Computed values

According to MACE-MPA-0 (machine-learned potential), ordered Sr0.5Ca0.5O in #164 (P-3m1-type order, 12% pairs of dissimilar atoms) has an energy relative to the P-3m1 order with 25% unlike pairs of -0.497 meV/atom.

According to PBEsol, RbAg2TlSe2 in #51 has an energy relative to the P-3m1 order with 25% unlike pairs of 19.08 meV/atom.

At the PET-OMAD-S (machine-learned potential) level, RbTlAg2Te2 in #164 (P-3m1-type order, 62% pairs of dissimilar atoms) shows an energy relative to the P-3m1 order with 25% unlike pairs of 11.67 meV/atom.

According to LDA (VWN), NbSeS in #164 (P-3m1-type order, 12% pairs of dissimilar atoms) (remark: doubtful: it includes the strain energy of another functional's geometry) has an energy relative to the P-3m1 order with 25% unlike pairs of -4.302 meV/atom.